Computed values

RuO(EtCp) adsorbed on Ru(10-15)
functional: rev-vdW-DF2
net Bader charge on the adsorbate: -1.01 e
work function change on adsorption (one adsorbate per 1.35 nm²): -0.65 eV
highest harmonic wavenumber of the adsorbate: 3093 cm-1